DFT results

## aqueous cleavage of the Si-O bond of Si-OH at a corner of the cage Si4O6, whose other corners bear H (a cluster model of SiO2) by F⁻, 3 additional explicit H₂O, etchant at 1 mol L⁻¹, associative reaction path
ωB97M-V/SMD//B3LYP-D4 results
remark: this method missed its lab check; a lower path may exist
gas-phase electronic contribution to the activation free energy at 25 °C: 167.5 kJ mol⁻¹
continuum solvation contribution to the Gibbs energy of activation at 25 °C: -40.6 kJ mol⁻¹
zero-point correction to the Gibbs free energy barrier at 25 °C: -13.0 kJ mol⁻¹
thermal correction to ΔH‡ at 25 °C (ZPE not included): 1.0 kJ mol⁻¹
−TΔS contribution to ΔG‡ at 25 °C: -4.5 kJ mol⁻¹